DFT results

## K2Mn2(SO4)3 (space group No. 19)
r2SCAN+U results
maximum magnetic moment on an individual atom: 4.29 μ_B
saturation magnetic polarisation J_s: 0.00 T
FM stabilisation energy against the most favourable competing order: -2 meV per magnetic atom

## Be4OF6 (space group No. 183)
r2SCAN+rVV10 results
calculated density: 2.38 g cm⁻³
cohesive energy of the solid: 5.55 eV atom⁻¹

## Sr2MnGaO5 (space group Ima2)
r²SCAN results
calculated density: 5.27 g cm⁻³
cohesive energy of the solid: 5.27 eV atom⁻¹

## UPdSb2 (space group No. 129)
r²SCAN results
E_form: -0.65 eV atom⁻¹

## Sc3V2Pt3 (space group P63/mcm)
r²SCAN results
calculated density: 9.67 g cm⁻³
decomposition energy (negative if stable): 101 meV atom⁻¹
cohesive energy of the solid: 5.70 eV atom⁻¹
Fermi-level density of states: 0.77 per eV per atom

## SmAg2Sn2 (space group No. 139)
the free ion's multiplets results
theoretical free-ion effective moment per f ion at 300 K: 1.6 μ_B

## NaCaBr3 (space group R-3)
a fit to the RPA's screening (on r2SCAN's bands) results
screening parameter: 1.19 Å⁻¹

## Rb2LiAlF6 (space group R-3m)
r2SCAN0 results
net magnetization: 0.00 μ_B/atom

## (HPOF2)(PF3) (space group No. 11)
r2SCAN+rVV10 results
calculated bandgap: 6.41 eV

## LiCdTl (space group No. 107)
r²SCAN results
mean atomic volume: 21.8 A^3/atom

## ThUPdPt5 (space group P4/mmm)
r²SCAN results
remark: the magnetic order is undecided
net magnetization: 0.29 μ_B/atom

## rocksalt AmTe
r2SCAN+rVV10 results
rigidity modulus: 27 GPa
elastic modulus: 68 GPa